DFT results

## pristine ruthenium (0001) substrate, surface Ru atom (bonded to 9 Ru, and to 2 C of the adsorbate; 0.1 Å above the adsorbate-free surface's top heavy atom; one of 2 alike) beside intact adsorbed HfCp2Cl2, θ = 0.99 nm⁻²
RPBE ΔSCF on r2SCAN+rVV10 geometries results
remark: its lab check passed, but had no case like this; partly dissociated, with a bond stretched by over 18%
core-level Ru 3d5/2 binding energy (from the Fermi level, calibrated to one measured line): 279.74 eV
core-level Ru 3d5/2 binding-energy shift (relative to the substrate's own line): -0.25 eV